Computed values

formula, symmetry, case, theory, result
LiMgRhSn, #216, -, r²SCAN, calculated band gap 0.00 eV
ErZnGa, #186, -, "PBEsol, at 300 K with vibrations", volume at 300 K with vibrations by PBEsol 19.04 Å³ per atom
Li3Pd2, #166, -, r²SCAN, phonon-limited resistivity at 300 K 3.5 μΩ cm
MnCl3, #15, -, HSE, calculated least direct gap 0.60 eV
La2AlRhO6, #148, -, HSE, calculated band gap 3.51 eV
PbSnCl2F2, #31, -, r2SCAN+rVV10, formation energy -1.96 eV/atom
ThRhBi, #186, -, r2SCAN+rVV10, density 12.13 g/cm³; energy above competing phases 124 meV/atom; cohesive energy 5.74 eV/atom
CsCl-type CsH, -, "temperature: 300, carriers: holes, doping: 19", r2SCAN's bands with HSE06's correction to the gap (without spin-orbit coupling), calculated band gap of the bands used 3.62 eV